With r2SCAN, we obtain for La2ZnSn2 (C2/m) a small-sphere absorption in water over the 400–700 nm range of 13 μm²/μm³ and a small-sphere absorption in water over the 700–1350 nm range of 4.5 μm²/μm³. Calculations on TiIrPdAl (I4̄m2) with r2SCAN yield a stiffness coefficient c11 of 276 GPa, a stiffness coefficient c12 of 176 GPa, a stiffness coefficient c13 of 179 GPa, a stiffness coefficient c33 of 293 GPa, a stiffness coefficient c44 of 97.7 GPa and a stiffness coefficient c66 of 145 GPa. With r2SCAN, we obtain for FeU₂Se₅ (C2/c) a shear modulus G of 32.8 GPa, an E-modulus of 85.6 GPa, a Poisson ratio of 0.30, a mass density of 8.18 g/cm^3, an incompressibility K of 71.5 GPa and an elastic anisotropy index Aᵁ of 0.42. With r2SCAN+U, we obtain for AgCuF₃ (Pbam) an occupation n_4d per Ag atom of 10, an occupied Ag 4d band center relative to the valence band maximum of -0.94 eV, an occupation n_3d per Cu atom of 9.1, an occupied Cu 3d band center relative to the valence band maximum of -3.78 eV, an occupation n_2p per F atom of 5.7 and an occupied F 2p band center relative to the valence band maximum of -4.11 eV. Calculations on Ni₃Bi₄ (C2/m) with r2SCAN yield a ρλ along the worst axis of 19.3 ×10⁻¹⁶ Ω m². With r2SCAN, we obtain for V8Ga (I4/mmm) a formation energy of -0.10 eV per atom. With r2SCAN+rVV10, we obtain for Tl2UTe2Br2 (P-1) a formation energy of -0.88 eV per atom. With r2SCAN, we obtain for PdCu2Ga3 (Pmc21) an ε2 at 0.5 eV excluding the intraband (Drude) term of 106, an ε2 at 0.75 eV excluding the intraband (Drude) term of 56, an ε2 at 1 eV excluding the intraband (Drude) term of 40, an ε2 at 1.25 eV excluding the intraband (Drude) term of 34, an ε2 at 1.5 eV excluding the intraband (Drude) term of 25 and an ε2 at 2 eV excluding the intraband (Drude) term of 23.